Calculated properties

Crystal & Space group & Case & Theory & Remark & CQ(⁹¹Zr) [MHz] \\
\hline
monoclinic ZrO₂ & P2₁/c, No. 14 & substitutional Co impurity at the Zr site, charge -1, spin 2, about C1 symmetry, nucleus: Zr with 7 O at 2.05 to 2.29 Å, 3.82 Å from the atom with the most spin & PBEsol on HSE06 geometries & not checked against measurements & -25.5 \\